Compound & Symmetry & System & Method & Result & experimental value \\
\hline
Co4NbW & #216 & uniaxial strain ε = -1.5% along [001] & PBEsol & volumetric mass density 11.98 g/cc; average distance from each atom to its closest neighbor 2.440 Å; smallest first-neighbour distance of cobalt 2.311 Å; maximum distance from Co to its first-shell neighbors 2.344 Å; average transverse strain 0.484 % & - \\
AsFe3P2Rh3 & #6 & - & PBE & volumetric mass density 8.669 g/cc; average distance from each atom to its closest neighbor 2.349 Å; unit-cell edge length a 6.091 Å; unit-cell parameter b 3.544 Å; cell length c 6.123 Å; lattice parameter β (conventional cell) 117.3 deg & - \\
GeSnO2 & P4/nmm & - & rev-vdW-DF2 & volumetric mass density 5.749 g/cc; average distance from each atom to its closest neighbor 2.143 Å; unit-cell edge length a 3.730 Å; cell length c 9.275 Å; average of the 4 shortest interatomic distances from the Ge site 2.118 Å & - \\
AlGa2P3 & #119 & - & PBE & volumetric mass density 3.442 g/cc; average distance from each atom to its closest neighbor 2.382 Å & - \\
dimolybdenum nitride & #164 & - & PBEsol & volumetric mass density 9.573 g/cc; average distance from each atom to its closest neighbor 2.126 Å; unit-cell edge length a 2.844 Å; cell length c 5.099 Å; average of the 3 shortest interatomic distances from the Mo site 2.126 Å & Mo2N (cubic, Fm-3m): density = 9.46 g/cm³ (298 K) \\
O6SnSr2Ti & #87 & - & PBEsol & volumetric mass density 5.805 g/cc; average distance from each atom to its closest neighbor 2.092 Å; unit-cell edge length a 5.585 Å; cell length c 8.030 Å; average of the 6 shortest interatomic distances from the Ti site 1.955 Å & - \\
rock-salt zinc(II) sulfide & #225 & - & PBE+D3(BJ) & volumetric mass density 5.069 g/cc; average distance from each atom to its closest neighbor 2.518 Å; unit-cell edge length a 5.035 Å; minimum distance from Zn to any other atom 2.518 Å & ZnS (phase not stated): density = 4.09 g/cm³ (298 K, CVD) \\
Fe2IrNi & #123 & - & PBE & volumetric mass density 11.94 g/cc; average distance from each atom to its closest neighbor 2.525 Å; unit-cell edge length a 3.017 Å; cell length c 11.08 Å; average of the 14 shortest interatomic distances from the Ir site 2.770 Å & - \\